Computed values

[PBEsol] KAlSe2 (space group C2/c): density = 3.176 g/cm³, mean distance to the nearest neighbour = 2.633 Å, lattice constant a = 8.040 Å, lattice constant b = 11.00 Å, lattice constant c = 6.070 Å, β of the conventional cell = 119.2 °
[MACE-MPA-0+D3(BJ) (machine-learned potential)] Na2UO3 (space group C2/m): bulk modulus = 74 GPa